| Compound | Symmetry | Method | Result | observed |
|---|---|---|---|---|
| bcc Nb | - | PBEsol | bulk modulus 188 GPa | bulk modulus = 170.3 GPa (bcc, polycrystal, 298 K) |
| triclinic In₆P₃As₂Sb | P1, no. 1 | MACE-MPA-0+D3(BJ) (machine-learned potential) | elastic Debye temperature 230.7 K | - |